ordered Cs2Hg0.5Cd0.5Te (R-3m, No. 166), +1% biaxial strain parallel to (0001) by PET-OMAD-S (machine-learned potential) => E_strained − E_unstrained 0.836 meV/atom, mean in-plane stress (negative in compression) 0.316 GPa
Ca6N2SbAs (Fm-3m, No. 225), ε_biax = +2.4% in the (110) plane, all other strains zero by DFT (PBE) => E_strained − E_unstrained 11.15 meV/atom, mean in-plane stress (negative in compression) 3.234 GPa
Li2CdSiTe4 (I-4, No. 82), shear strain of +2.25% between the [100] and [001] directions by PET-OMAD-S (machine-learned potential) => E_strained − E_unstrained 0.793 meV/atom, shear stress component 0.347 GPa
ordered Si0.5Ge2.5N4 (R-3m, No. 166), shear strain of +2.25% between the [11-20] and [1-100] directions by MACE-MPA-0 (machine-learned potential) => E_strained − E_unstrained 2.743 meV/atom, shear stress component 3.946 GPa